Calculated properties

| Compound | Case | Theory | Remark | N-H distance at the transition state (a bond that the reaction forms) [Å] | F-H distance at the transition state (a bond that the reaction breaks) [Å] | Lower bound on the transition state's imaginary frequency [cm-1] |
|---|---|---|---|---|---|---|
| bare β-Mo2N(001) | etch step *NH + HF(g) → F (on 1 Mo) + *NH-H (HF splitting its H-F bond; once the site has reacted with 1 HF), 1.44 nm² cell | r²SCAN+rVV10 | r2SCAN+rVV10's magnetism here may be an artefact; the saddle covers only a later part of the step; the surface is metastable, as it has a lower form | 2.07 | 0.96 | 506 |